Relaxed structures from a DFT study of interstitial C at the threading edge (a-type) dislocation in SiC (P63mc)

They can include metastable forms and reference structures, such as a clean host or a free molecule. Learned potentials proposed many of the starting structures, and made any amorphous part.

The defect in the perfect supercell (C241Si240, charge +1, net moment 1 μB), relaxed in r2SCAN:
481
Lattice="15.3883 -15.992 0 15.3883 15.992 0 0 0 10.0766" pbc="T T T"
Si 6.157 -5.335 0.001
Si 24.62 -5.335 0.001
Si 4.622 -2.672 0.002
Si 7.696 -2.666 -0.001
Si 23.081 -2.666 0
Si 26.155 -2.672 0.002
Si 10.772 2.663 -0.001
Si 13.85 2.661 0
Si 16.927 2.661 0
Si 20.004 2.663 -0.001
Si 9.234 5.328 -0.001
Si 12.31 5.324 0.001
Si 15.388 5.323 0.001
Si 18.466 5.324 0.001
Si 10.771 7.988 0.001
Si 13.849 7.985 0.004
Si 16.928 7.985 0.004
Si 20.006 7.988 0.001
Si 12.308 10.648 0.004
Si 15.388 10.648 0.01
Si 18.469 10.648 0.004
Si 13.841 13.324 0.005
Si 16.936 13.324 0.005
C 15.388 -15.454 1.487
C 13.796 -13.238 1.862
C 16.98 -13.238 1.862
C 12.29 -10.624 1.876
C 15.388 -10.634 1.877
C 18.487 -10.625 1.876
C 7.694 -7.997 1.887
C 10.764 -7.981 1.883
C 13.846 -7.981 1.882
C 16.93 -7.981 1.882
C 20.013 -7.981 1.883
C 6.157 -5.337 1.89
C 9.23 -5.326 1.887
C 12.309 -5.323 1.885
C 15.389 -5.322 1.884
C 18.468 -5.323 1.885
C 21.546 -5.326 1.887
C 24.62 -5.337 1.89
C 4.62 -2.676 1.893
C 7.695 -2.665 1.888
C 10.771 -2.663 1.887
C 13.849 -2.662 1.886
C 16.928 -2.662 1.886
C 20.006 -2.663 1.887
C 23.082 -2.665 1.888
C 26.157 -2.676 1.893
C 3.054 -0.011 1.891
C 6.156 0 1.886
C 9.232 0 1.887
C 12.31 0 1.887
C 15.388 0 1.887
C 18.467 0 1.887
C 21.545 0 1.887
C 24.621 0 1.886
C 27.723 -0.011 1.892
C 4.614 2.666 1.884
C 7.693 2.664 1.886
C 10.771 2.662 1.888
C 13.849 2.662 1.888
C 16.928 2.662 1.888
C 20.006 2.662 1.888
C 23.084 2.664 1.886
C 26.163 2.666 1.884
C 6.157 5.332 1.884
C 9.231 5.325 1.887
C 12.31 5.323 1.889
C 15.388 5.322 1.89
C 18.467 5.323 1.889
C 21.546 5.325 1.887
C 24.619 5.332 1.884
C 7.695 7.995 1.887
C 10.767 7.981 1.89
C 13.848 7.98 1.892
C 16.929 7.98 1.892
C 20.01 7.98 1.89
C 12.297 10.622 1.892
C 15.388 10.634 1.899
C 18.48 10.622 1.892
C 13.814 13.239 1.896
C 16.964 13.238 1.896
C 15.389 15.502 2.31
Si 15.388 -13.926 2.501
Si 13.822 -11.478 2.508
Si 16.955 -11.478 2.508
Si 9.232 -8.881 2.517
Si 12.301 -8.856 2.513
Si 15.388 -8.857 2.511
Si 18.476 -8.856 2.513
Si 21.545 -8.881 2.517
Si 7.698 -6.221 2.52
Si 10.769 -6.208 2.517
Si 13.849 -6.205 2.515
Si 16.928 -6.205 2.515
Si 20.008 -6.208 2.517
Si 23.079 -6.221 2.52
Si 6.165 -3.561 2.522
Si 9.235 -3.551 2.519
Si 21.542 -3.551 2.519
Si 24.611 -3.561 2.522
Si 12.311 -3.548 2.518
Si 15.388 -3.547 2.517
Si 18.466 -3.548 2.518
Si 4.634 -0.895 2.518
Si 7.699 -0.89 2.52
Si 10.773 -0.887 2.519
Si 13.85 -0.887 2.518
Si 16.927 -0.886 2.518
Si 20.004 -0.887 2.519
Si 23.078 -0.89 2.52
Si 26.143 -0.895 2.518
Si 3.079 1.785 2.522
Si 6.158 1.778 2.517
Si 9.233 1.776 2.519
Si 12.311 1.775 2.519
Si 15.388 1.775 2.519
Si 18.466 1.775 2.519
Si 21.543 1.776 2.519
Si 24.619 1.779 2.517
Si 27.698 1.785 2.522
Si 7.695 4.441 2.517
Si 10.771 4.437 2.52
Si 13.849 4.435 2.521
Si 16.928 4.435 2.521
Si 20.006 4.437 2.52
Si 23.082 4.441 2.517
Si 4.62 4.451 2.514
Si 26.156 4.451 2.514
Si 9.229 7.099 2.52
Si 12.308 7.095 2.522
Si 15.388 7.094 2.523
Si 18.469 7.095 2.522
Si 21.548 7.099 2.52
Si 10.759 9.749 2.524
Si 13.845 9.748 2.527
Si 16.932 9.748 2.527
Si 20.018 9.748 2.524
Si 12.275 12.375 2.528
Si 15.389 12.393 2.537
Si 18.502 12.375 2.528
Si 1.701 -1.07 2.641
Si 29.076 -1.069 2.642
C 15.388 -14.202 4.362
C 13.847 -11.531 4.398
C 16.93 -11.531 4.398
C 9.234 -8.883 4.411
C 12.309 -8.873 4.407
C 15.388 -8.87 4.406
C 18.468 -8.873 4.407
C 21.543 -8.883 4.411
C 7.697 -6.221 4.414
C 10.771 -6.213 4.411
C 13.849 -6.21 4.41
C 16.928 -6.21 4.41
C 20.006 -6.213 4.411
C 23.08 -6.221 4.414
C 6.16 -3.559 4.416
C 9.234 -3.552 4.413
C 21.543 -3.552 4.413
C 24.617 -3.559 4.416
C 12.311 -3.549 4.412
C 15.388 -3.548 4.411
C 18.466 -3.549 4.412
C 4.63 -0.896 4.41
C 7.698 -0.89 4.414
C 10.773 -0.887 4.413
C 13.85 -0.887 4.413
C 16.927 -0.887 4.413
C 20.004 -0.887 4.413
C 23.079 -0.89 4.414
C 26.147 -0.896 4.411
C 3.078 1.773 4.411
C 6.155 1.776 4.411
C 9.232 1.776 4.413
C 12.31 1.776 4.413
C 15.388 1.776 4.414
C 18.467 1.776 4.413
C 21.545 1.776 4.413
C 24.622 1.776 4.411
C 27.699 1.773 4.412
C 4.615 4.445 4.409
C 7.693 4.441 4.412
C 10.77 4.439 4.414
C 13.849 4.438 4.415
C 16.928 4.438 4.415
C 20.006 4.439 4.414
C 23.084 4.441 4.412
C 26.161 4.445 4.409
C 9.23 7.102 4.414
C 12.309 7.101 4.417
C 15.388 7.1 4.417
C 18.468 7.101 4.417
C 21.547 7.102 4.414
C 10.766 9.761 4.418
C 13.848 9.762 4.421
C 16.929 9.762 4.421
C 20.011 9.761 4.418
C 12.3 12.415 4.423
C 15.388 12.428 4.431
C 18.477 12.414 4.423
C 1.593 -0.932 4.487
C 29.183 -0.932 4.488
Si 13.842 -13.309 5.016
Si 16.935 -13.309 5.015
Si 12.305 -10.646 5.03
Si 15.388 -10.643 5.027
Si 18.472 -10.646 5.03
Si 7.695 -7.998 5.037
Si 10.769 -7.988 5.034
Si 13.848 -7.983 5.032
Si 16.929 -7.983 5.032
Si 20.008 -7.988 5.034
Si 6.159 -5.337 5.04
Si 9.233 -5.328 5.037
Si 12.31 -5.324 5.035
Si 15.388 -5.323 5.035
Si 18.467 -5.324 5.035
Si 21.544 -5.328 5.037
Si 24.618 -5.337 5.04
Si 4.626 -2.676 5.042
Si 7.698 -2.667 5.039
Si 10.773 -2.663 5.037
Si 13.85 -2.662 5.036
Si 16.927 -2.662 5.036
Si 20.004 -2.663 5.037
Si 23.079 -2.667 5.039
Si 26.151 -2.676 5.042
Si 6.166 0 5.038
Si 9.237 0 5.037
Si 12.312 0 5.037
Si 15.388 0 5.037
Si 18.465 0 5.037
Si 21.54 0 5.037
Si 24.61 0 5.038
Si 4.623 2.67 5.033
Si 7.697 2.665 5.036
Si 10.773 2.663 5.038
Si 13.85 2.662 5.038
Si 16.927 2.662 5.038
Si 20.004 2.663 5.038
Si 23.08 2.665 5.036
Si 26.154 2.67 5.033
Si 6.158 5.333 5.034
Si 9.233 5.327 5.038
Si 12.31 5.324 5.039
Si 15.388 5.323 5.04
Si 18.467 5.324 5.039
Si 21.544 5.327 5.038
Si 24.619 5.333 5.034
Si 7.694 7.994 5.037
Si 10.769 7.985 5.041
Si 13.849 7.983 5.043
Si 16.928 7.983 5.043
Si 20.008 7.985 5.041
Si 12.304 10.639 5.048
Si 15.388 10.641 5.048
Si 18.473 10.639 5.048
Si 15.388 15.975 4.98
Si 3.115 -0.003 5.056
Si 27.662 -0.003 5.056
Si 13.835 13.283 5.076
Si 16.942 13.283 5.076
C 15.389 -15.982 6.897
C 13.847 -13.306 6.896
C 16.93 -13.306 6.896
C 12.307 -10.649 6.917
C 15.388 -10.649 6.915
C 18.469 -10.649 6.917
C 7.694 -7.996 6.926
C 10.77 -7.989 6.922
C 13.849 -7.987 6.92
C 16.928 -7.987 6.92
C 20.007 -7.989 6.922
C 6.155 -5.333 6.928
C 9.232 -5.328 6.925
C 12.31 -5.326 6.923
C 15.388 -5.325 6.923
C 18.467 -5.325 6.923
C 21.545 -5.328 6.925
C 24.622 -5.333 6.929
C 4.618 -2.669 6.93
C 7.694 -2.665 6.927
C 10.771 -2.664 6.925
C 13.849 -2.663 6.925
C 16.928 -2.663 6.925
C 20.006 -2.664 6.925
C 23.083 -2.665 6.927
C 26.159 -2.669 6.93
C 3.099 -0.001 6.925
C 6.159 0 6.927
C 9.234 0 6.926
C 12.311 0 6.926
C 15.388 0 6.926
C 18.466 0 6.926
C 21.543 0 6.926
C 24.618 0 6.927
C 27.678 -0.001 6.925
C 4.62 2.668 6.921
C 7.695 2.665 6.925
C 10.772 2.663 6.926
C 13.849 2.662 6.927
C 16.928 2.662 6.927
C 20.005 2.663 6.926
C 23.082 2.665 6.925
C 26.157 2.668 6.921
C 6.157 5.333 6.923
C 9.233 5.328 6.926
C 12.31 5.326 6.928
C 15.388 5.325 6.928
C 18.466 5.326 6.928
C 21.544 5.328 6.926
C 24.62 5.333 6.923
C 7.695 7.996 6.926
C 10.771 7.99 6.929
C 13.849 7.988 6.931
C 16.928 7.988 6.931
C 20.006 7.99 6.929
C 12.31 10.652 6.936
C 15.388 10.651 6.936
C 18.466 10.652 6.935
C 13.847 13.31 6.951
C 16.93 13.31 6.951
Si 12.3 -12.421 7.54
Si 15.388 -12.422 7.535
Si 18.477 -12.421 7.54
Si 13.847 -9.76 7.548
Si 16.93 -9.76 7.548
Si 1.567 0.91 7.491
Si 29.21 0.91 7.492
Si 15.389 14.206 7.543
Si 10.766 -9.763 7.551
Si 20.011 -9.763 7.551
Si 9.23 -7.103 7.556
Si 12.308 -7.1 7.553
Si 15.388 -7.098 7.552
Si 18.468 -7.1 7.553
Si 21.547 -7.103 7.556
Si 4.618 -4.449 7.561
Si 7.694 -4.442 7.558
Si 10.771 -4.439 7.556
Si 13.849 -4.437 7.555
Si 16.928 -4.437 7.555
Si 20.006 -4.439 7.556
Si 23.083 -4.442 7.558
Si 26.159 -4.449 7.562
Si 3.085 -1.782 7.561
Si 6.159 -1.778 7.559
Si 9.234 -1.776 7.557
Si 12.311 -1.776 7.557
Si 15.388 -1.775 7.556
Si 18.466 -1.776 7.557
Si 21.543 -1.776 7.557
Si 24.618 -1.778 7.559
Si 27.692 -1.782 7.561
Si 4.629 0.894 7.562
Si 7.699 0.889 7.557
Si 10.774 0.887 7.557
Si 13.85 0.887 7.557
Si 16.927 0.887 7.557
Si 20.003 0.887 7.557
Si 23.078 0.889 7.557
Si 26.148 0.894 7.562
Si 12.311 3.549 7.558
Si 15.388 3.548 7.559
Si 18.466 3.549 7.558
Si 6.16 3.558 7.554
Si 9.235 3.552 7.557
Si 21.542 3.552 7.557
Si 24.616 3.558 7.554
Si 7.697 6.22 7.556
Si 10.772 6.213 7.559
Si 13.85 6.21 7.56
Si 16.927 6.21 7.56
Si 20.005 6.213 7.559
Si 23.08 6.22 7.556
Si 9.234 8.881 7.559
Si 12.31 8.872 7.562
Si 15.388 8.87 7.564
Si 18.467 8.872 7.562
Si 21.543 8.881 7.559
Si 13.849 11.531 7.574
Si 16.928 11.531 7.574
C 12.296 -12.415 9.433
C 15.388 -12.423 9.434
C 18.48 -12.415 9.433
C 10.764 -9.761 9.444
C 13.847 -9.761 9.443
C 16.93 -9.761 9.443
C 20.013 -9.761 9.444
C 9.228 -7.102 9.45
C 12.308 -7.101 9.447
C 15.388 -7.1 9.447
C 18.469 -7.101 9.447
C 21.549 -7.102 9.45
C 13.849 -4.438 9.449
C 16.928 -4.438 9.449
C 1.59 0.936 9.373
C 29.187 0.936 9.374
C 6.158 3.556 9.449
C 24.619 3.557 9.449
C 4.614 -4.446 9.456
C 7.691 -4.441 9.453
C 10.769 -4.439 9.45
C 20.008 -4.439 9.45
C 23.086 -4.441 9.453
C 26.163 -4.446 9.456
C 3.079 -1.777 9.456
C 6.154 -1.777 9.454
C 9.232 -1.776 9.452
C 12.31 -1.776 9.451
C 15.388 -1.776 9.451
C 18.467 -1.776 9.451
C 21.545 -1.776 9.452
C 24.623 -1.777 9.454
C 27.698 -1.777 9.456
C 4.618 0.891 9.458
C 7.695 0.889 9.451
C 10.771 0.887 9.451
C 13.849 0.886 9.452
C 16.927 0.886 9.452
C 20.005 0.887 9.452
C 23.082 0.889 9.451
C 26.159 0.891 9.458
C 12.311 3.55 9.452
C 15.388 3.549 9.453
C 18.466 3.55 9.452
C 9.233 3.552 9.451
C 21.544 3.552 9.451
C 7.697 6.22 9.45
C 10.773 6.214 9.453
C 13.85 6.212 9.454
C 16.927 6.212 9.454
C 20.004 6.214 9.453
C 23.08 6.22 9.45
C 9.235 8.882 9.453
C 12.312 8.876 9.455
C 15.388 8.876 9.458
C 18.465 8.876 9.455
C 21.541 8.882 9.453
C 13.853 11.546 9.466
C 16.924 11.546 9.466
C 15.389 14.242 9.462
Si 15.389 -15.901 9.792
Si 13.83 -13.284 10.041
Si 16.947 -13.284 10.041
Si 12.3 -10.638 10.064
Si 15.388 -10.639 10.063
Si 18.477 -10.638 10.064
Si 7.693 -7.996 10.075
Si 10.767 -7.985 10.071
Si 13.848 -7.982 10.07
Si 16.929 -7.982 10.07
Si 20.01 -7.985 10.071
Si 9.232 -5.327 10.075
Si 12.309 -5.324 10.073
Si 15.388 -5.323 10.072
Si 18.467 -5.324 10.073
Si 21.545 -5.327 10.075
Si 10.772 -2.663 10.075
Si 13.85 -2.662 10.074
Si 16.927 -2.662 10.074
Si 20.005 -2.663 10.075
Si 3.08 -0.002 10.064
Si 6.161 0 10.075
Si 9.235 0 10.075
Si 12.311 0 10.075
Si 15.388 -0.001 10.075
Si 18.466 -0.001 10.075
Si 21.542 0 10.075
Si 24.616 0 10.075
Si 27.697 -0.002 10.064
Si 4.621 2.673 10.071
Si 7.697 2.666 10.074
Si 23.08 2.666 10.074
Si 26.156 2.673 10.071
Si 6.159 5.335 10.072
Si 21.543 5.328 10.075
Si 24.618 5.335 10.072
Si 7.695 7.996 10.075

The defect in the perfect supercell (C241Si240, charge +1, net moment 1 μB), relaxed in r2SCAN:
481
Lattice="15.3883 -15.992 0 15.3883 15.992 0 0 0 10.0766" pbc="T T T"
Si 16.924 -13.318 0.004
Si 15.39 -10.652 0.001
Si 18.474 -10.653 0.003
Si 13.849 -7.992 -0.001
Si 16.929 -7.991 0.001
Si 20.007 -7.992 0
Si 6.159 -5.333 -0.001
Si 9.236 -5.33 -0.001
Si 12.312 -5.329 -0.001
Si 15.388 -5.328 -0.001
Si 4.626 -2.669 0.001
Si 7.701 -2.666 0.001
Si 10.776 -2.665 0
Si 3.084 -0.008 0.004
Si 6.168 0.001 0.003
Si 9.242 0 0.001
Si 4.627 2.67 0.009
Si 7.703 2.667 0.002
Si 6.162 5.334 0.001
C 30.312 -0.27 1.486
C 13.87 -13.341 1.89
C 16.984 -13.252 1.895
C 12.309 -10.66 1.885
C 15.394 -10.652 1.892
C 18.491 -10.631 1.891
C 7.695 -7.997 1.886
C 10.772 -7.996 1.887
C 13.849 -7.993 1.888
C 16.93 -7.991 1.89
C 20.012 -7.986 1.888
C 6.159 -5.333 1.888
C 9.235 -5.332 1.888
C 12.311 -5.33 1.888
C 15.388 -5.329 1.888
C 18.465 -5.328 1.887
C 21.541 -5.329 1.884
C 24.613 -5.338 1.881
C 4.629 -2.665 1.892
C 7.702 -2.666 1.89
C 10.776 -2.665 1.888
C 13.85 -2.665 1.887
C 16.925 -2.664 1.886
C 19.999 -2.665 1.884
C 23.07 -2.667 1.881
C 26.139 -2.677 1.876
C 3.172 0.011 1.895
C 6.196 0.005 1.891
C 9.249 0.001 1.889
C 12.317 0 1.887
C 15.388 0.001 1.886
C 18.46 0.001 1.884
C 21.527 0.001 1.881
C 24.58 0.002 1.875
C 27.596 0.003 1.861
C 4.639 2.677 1.897
C 7.706 2.668 1.89
C 10.778 2.666 1.887
C 13.852 2.665 1.886
C 16.927 2.666 1.885
C 20.002 2.667 1.884
C 23.078 2.667 1.882
C 26.16 2.664 1.883
C 6.165 5.336 1.89
C 9.237 5.328 1.887
C 12.313 5.329 1.885
C 15.39 5.33 1.885
C 18.466 5.331 1.885
C 21.543 5.331 1.885
C 24.62 5.331 1.885
C 7.695 7.995 1.886
C 10.767 7.983 1.882
C 13.85 7.992 1.883
C 16.928 7.995 1.884
C 20.005 7.996 1.886
C 12.292 10.626 1.875
C 15.388 10.663 1.883
C 18.468 10.659 1.885
C 13.801 13.237 1.861
C 16.926 13.351 1.891
C 0.424 0.244 2.31
Si 13.845 -11.53 2.517
Si 16.962 -11.488 2.526
Si 9.233 -8.884 2.518
Si 12.31 -8.878 2.519
Si 15.389 -8.871 2.521
Si 18.477 -8.862 2.522
Si 21.547 -8.88 2.52
Si 7.699 -6.221 2.519
Si 10.774 -6.218 2.519
Si 13.849 -6.215 2.519
Si 16.927 -6.213 2.52
Si 20.005 -6.212 2.518
Si 23.076 -6.222 2.515
Si 6.169 -3.56 2.521
Si 9.241 -3.556 2.52
Si 12.314 -3.553 2.519
Si 15.388 -3.552 2.518
Si 18.462 -3.552 2.517
Si 21.534 -3.554 2.515
Si 24.6 -3.564 2.511
Si 28.988 -1.032 2.5
Si 4.689 -0.89 2.527
Si 7.722 -0.889 2.523
Si 10.783 -0.889 2.52
Si 13.853 -0.888 2.518
Si 16.924 -0.888 2.517
Si 19.993 -0.888 2.515
Si 23.053 -0.891 2.512
Si 26.084 -0.899 2.507
Si 3.115 1.798 2.535
Si 6.178 1.782 2.526
Si 9.245 1.777 2.521
Si 12.316 1.776 2.518
Si 15.39 1.777 2.517
Si 18.463 1.777 2.516
Si 21.537 1.778 2.514
Si 24.61 1.778 2.513
Si 27.691 1.775 2.521
Si 7.702 4.444 2.521
Si 10.776 4.441 2.518
Si 13.852 4.441 2.517
Si 16.928 4.441 2.516
Si 20.003 4.443 2.516
Si 23.079 4.444 2.515
Si 26.156 4.445 2.515
Si 4.633 4.456 2.525
Si 9.231 7.101 2.517
Si 12.31 7.103 2.515
Si 15.389 7.104 2.515
Si 18.467 7.106 2.516
Si 21.544 7.107 2.517
Si 10.755 9.751 2.513
Si 13.846 9.764 2.513
Si 16.928 9.768 2.515
Si 20.01 9.769 2.519
Si 12.264 12.379 2.507
Si 15.383 12.432 2.521
Si 18.482 12.425 2.517
Si 15.463 -13.985 2.64
Si 1.777 -0.939 2.64
C 13.848 -11.534 4.409
C 16.94 -11.529 4.422
C 9.234 -8.884 4.412
C 12.31 -8.88 4.413
C 15.39 -8.877 4.415
C 18.471 -8.875 4.417
C 21.544 -8.883 4.414
C 7.697 -6.22 4.413
C 10.773 -6.218 4.413
C 13.85 -6.217 4.414
C 16.927 -6.216 4.414
C 20.004 -6.216 4.412
C 23.078 -6.221 4.41
C 6.164 -3.556 4.415
C 9.238 -3.554 4.415
C 12.313 -3.554 4.414
C 15.388 -3.553 4.413
C 18.463 -3.553 4.412
C 21.538 -3.554 4.409
C 24.611 -3.559 4.405
C 4.642 -0.888 4.422
C 7.708 -0.889 4.418
C 10.778 -0.889 4.414
C 13.852 -0.889 4.413
C 16.925 -0.888 4.411
C 19.999 -0.889 4.409
C 23.072 -0.89 4.406
C 26.143 -0.894 4.397
C 29.227 -0.895 4.362
C 3.085 1.78 4.43
C 6.164 1.778 4.42
C 9.239 1.777 4.415
C 12.314 1.777 4.413
C 15.389 1.777 4.411
C 18.465 1.777 4.41
C 21.541 1.777 4.409
C 24.618 1.776 4.407
C 27.702 1.78 4.41
C 4.622 4.447 4.419
C 7.698 4.443 4.415
C 10.774 4.442 4.412
C 13.851 4.442 4.411
C 16.928 4.442 4.41
C 20.005 4.442 4.41
C 23.082 4.442 4.41
C 26.16 4.444 4.41
C 9.232 7.105 4.411
C 12.31 7.106 4.41
C 15.389 7.107 4.41
C 18.467 7.107 4.411
C 21.545 7.106 4.411
C 10.765 9.766 4.406
C 13.848 9.772 4.407
C 16.929 9.772 4.409
C 20.01 9.769 4.413
C 12.297 12.427 4.397
C 15.393 12.44 4.41
C 18.479 12.429 4.409
C 15.397 -14.147 4.486
C 1.603 -0.915 4.487
Si 12.305 -10.651 5.037
Si 15.391 -10.648 5.041
Si 18.479 -10.645 5.046
Si 7.695 -7.997 5.036
Si 10.77 -7.992 5.037
Si 13.849 -7.99 5.039
Si 16.93 -7.989 5.04
Si 20.009 -7.989 5.039
Si 6.16 -5.334 5.038
Si 9.236 -5.33 5.038
Si 12.311 -5.329 5.038
Si 15.388 -5.328 5.038
Si 18.465 -5.328 5.037
Si 21.541 -5.33 5.035
Si 24.614 -5.336 5.032
Si 4.631 -2.67 5.041
Si 7.704 -2.666 5.04
Si 10.777 -2.665 5.038
Si 13.851 -2.664 5.037
Si 16.925 -2.664 5.036
Si 19.999 -2.665 5.034
Si 23.072 -2.667 5.031
Si 26.145 -2.673 5.026
Si 0.014 0.008 4.979
Si 6.178 0.003 5.047
Si 9.245 0.001 5.04
Si 12.316 0 5.038
Si 15.389 0 5.036
Si 18.462 0 5.035
Si 21.534 0 5.033
Si 24.605 -0.001 5.029
Si 27.68 -0.001 5.014
Si 4.632 2.673 5.047
Si 7.705 2.668 5.041
Si 10.778 2.666 5.037
Si 13.852 2.665 5.036
Si 16.927 2.665 5.035
Si 20.002 2.666 5.034
Si 23.077 2.666 5.032
Si 26.153 2.669 5.032
Si 6.163 5.335 5.04
Si 9.237 5.33 5.037
Si 12.313 5.329 5.035
Si 15.389 5.329 5.034
Si 18.466 5.329 5.035
Si 21.542 5.33 5.035
Si 24.618 5.333 5.035
Si 7.695 7.995 5.036
Si 10.77 7.99 5.034
Si 13.849 7.991 5.032
Si 16.928 7.992 5.034
Si 20.007 7.992 5.036
Si 12.302 10.649 5.029
Si 15.389 10.653 5.032
Si 18.473 10.651 5.037
Si 13.839 13.311 5.014
Si 13.833 -13.293 5.055
Si 16.956 -13.293 5.074
Si 3.123 0.007 5.075
Si 16.949 13.295 5.055
C 13.839 -13.307 6.924
C 16.939 -13.316 6.95
C 12.308 -10.657 6.926
C 15.389 -10.658 6.929
C 18.472 -10.657 6.934
C 7.695 -7.996 6.925
C 10.771 -7.994 6.925
C 13.849 -7.994 6.927
C 16.928 -7.994 6.928
C 20.007 -7.993 6.927
C 6.157 -5.331 6.927
C 9.234 -5.33 6.926
C 12.311 -5.33 6.926
C 15.388 -5.33 6.926
C 18.465 -5.33 6.925
C 21.541 -5.331 6.923
C 24.617 -5.334 6.92
C 4.621 -2.666 6.929
C 7.698 -2.665 6.928
C 10.774 -2.665 6.927
C 13.85 -2.665 6.926
C 16.925 -2.665 6.925
C 20.001 -2.666 6.923
C 23.076 -2.667 6.919
C 26.151 -2.67 6.914
C 3.093 0.004 6.95
C 6.163 0.002 6.934
C 9.239 0.001 6.928
C 12.314 0 6.926
C 15.388 0 6.924
C 18.463 0 6.923
C 21.537 0 6.92
C 24.609 -0.002 6.915
C 27.68 -0.007 6.895
C 30.768 -0.005 6.896
C 4.624 2.669 6.935
C 7.7 2.666 6.929
C 10.776 2.665 6.926
C 13.851 2.665 6.924
C 16.927 2.665 6.923
C 20.003 2.666 6.922
C 23.079 2.666 6.921
C 26.156 2.668 6.92
C 6.16 5.332 6.928
C 9.235 5.33 6.925
C 12.312 5.329 6.923
C 15.389 5.33 6.923
C 18.466 5.33 6.923
C 21.543 5.331 6.923
C 24.62 5.332 6.923
C 7.694 7.995 6.924
C 10.77 7.992 6.921
C 13.85 7.993 6.921
C 16.928 7.995 6.923
C 20.006 7.994 6.924
C 12.303 10.653 6.915
C 15.389 10.657 6.92
C 18.469 10.657 6.926
C 13.834 13.315 6.895
C 16.94 13.308 6.924
Si 26.153 -4.449 7.547
Si 24.61 -1.779 7.547
Si 27.687 -1.784 7.534
Si 1.547 0.892 7.542
Si 23.07 0.89 7.549
Si 26.141 0.89 7.539
Si 29.205 0.902 7.49
Si 12.308 8.875 7.55
Si 13.842 11.533 7.539
Si 15.385 14.18 7.49
Si 12.299 -12.429 7.561
Si 15.388 -12.429 7.56
Si 18.481 -12.429 7.573
Si 10.768 -9.768 7.556
Si 13.848 -9.768 7.558
Si 16.931 -9.767 7.561
Si 20.012 -9.767 7.561
Si 9.233 -7.106 7.557
Si 12.31 -7.105 7.557
Si 15.389 -7.105 7.558
Si 18.467 -7.105 7.558
Si 21.545 -7.106 7.556
Si 4.621 -4.446 7.558
Si 7.697 -4.442 7.558
Si 10.773 -4.441 7.558
Si 13.85 -4.441 7.557
Si 16.926 -4.441 7.557
Si 20.002 -4.441 7.555
Si 23.078 -4.444 7.552
Si 3.086 -1.782 7.56
Si 6.163 -1.777 7.561
Si 9.238 -1.776 7.559
Si 12.313 -1.776 7.557
Si 15.388 -1.776 7.556
Si 18.462 -1.776 7.555
Si 21.537 -1.777 7.552
Si 4.633 0.896 7.573
Si 7.705 0.891 7.561
Si 10.778 0.889 7.558
Si 13.851 0.889 7.556
Si 16.925 0.889 7.555
Si 19.998 0.889 7.553
Si 6.166 3.558 7.562
Si 9.239 3.554 7.558
Si 12.314 3.553 7.556
Si 15.389 3.553 7.555
Si 18.464 3.553 7.554
Si 21.539 3.554 7.553
Si 24.614 3.556 7.553
Si 7.699 6.22 7.557
Si 10.774 6.215 7.554
Si 13.851 6.215 7.554
Si 16.928 6.216 7.554
Si 20.004 6.217 7.555
Si 23.08 6.22 7.555
Si 9.232 8.881 7.553
Si 15.388 8.877 7.553
Si 18.468 8.878 7.555
Si 21.545 8.883 7.556
Si 16.93 11.535 7.561
C 21.545 -7.107 9.45
C 20.003 -4.442 9.449
C 23.079 -4.444 9.446
C 26.154 -4.449 9.442
C 18.463 -1.776 9.449
C 21.537 -1.777 9.446
C 24.611 -1.778 9.442
C 27.688 -1.783 9.434
C 16.925 0.889 9.449
C 19.998 0.89 9.447
C 23.068 0.89 9.443
C 26.133 0.89 9.432
C 29.172 0.91 9.373
C 12.313 3.553 9.45
C 15.389 3.554 9.449
C 18.465 3.555 9.448
C 21.54 3.555 9.447
C 24.617 3.555 9.448
C 10.773 6.214 9.448
C 13.851 6.217 9.448
C 16.927 6.218 9.448
C 20.004 6.219 9.449
C 23.081 6.22 9.449
C 9.232 8.881 9.447
C 12.307 8.872 9.443
C 15.388 8.881 9.447
C 18.467 8.883 9.45
C 13.838 11.526 9.432
C 15.374 14.148 9.373
C 12.307 -12.437 9.457
C 15.387 -12.437 9.455
C 18.47 -12.44 9.464
C 10.77 -9.772 9.45
C 13.85 -9.772 9.453
C 16.93 -9.772 9.455
C 20.01 -9.771 9.454
C 9.233 -7.107 9.451
C 12.311 -7.107 9.452
C 15.389 -7.107 9.453
C 18.467 -7.107 9.452
C 4.618 -4.443 9.453
C 7.696 -4.442 9.453
C 10.773 -4.442 9.452
C 13.849 -4.442 9.452
C 16.926 -4.442 9.451
C 3.079 -1.779 9.455
C 6.159 -1.776 9.456
C 9.236 -1.776 9.453
C 12.312 -1.777 9.452
C 15.388 -1.776 9.45
C 1.516 0.874 9.461
C 4.618 0.891 9.464
C 7.7 0.89 9.454
C 10.776 0.889 9.452
C 13.851 0.889 9.45
C 6.161 3.555 9.456
C 9.237 3.553 9.452
C 7.698 6.219 9.451
C 21.544 8.884 9.451
C 16.927 11.546 9.457
Si 30.698 -0.045 9.791
Si 27.653 -0.003 10.04
Si 13.824 13.289 10.04
Si 13.85 -13.323 10.063
Si 12.307 -10.655 10.074
Si 7.695 -7.996 10.074
Si 10.771 -7.994 10.075
Si 18.465 -5.329 10.075
Si 21.54 -5.33 10.073
Si 24.613 -5.337 10.069
Si 13.85 -2.665 10.075
Si 16.925 -2.664 10.074
Si 19.999 -2.665 10.072
Si 23.071 -2.668 10.069
Si 26.142 -2.675 10.062
Si 12.315 0 10.075
Si 15.388 0 10.074
Si 18.46 0.001 10.073
Si 21.531 0 10.07
Si 24.596 -0.001 10.062
Si 10.777 2.665 10.075
Si 13.852 2.665 10.074
Si 16.926 2.665 10.073
Si 20.001 2.666 10.072
Si 23.075 2.667 10.07
Si 26.151 2.667 10.07
Si 9.236 5.328 10.075
Si 12.313 5.328 10.073
Si 15.389 5.328 10.073
Si 18.466 5.33 10.073
Si 21.542 5.331 10.073
Si 24.618 5.333 10.073
Si 7.694 7.995 10.074
Si 10.768 7.987 10.071
Si 13.849 7.99 10.07
Si 16.928 7.992 10.072
Si 20.006 7.994 10.074
Si 12.298 10.641 10.063
Si 15.386 10.653 10.07
Si 18.47 10.655 10.073
Si 16.931 13.325 10.063
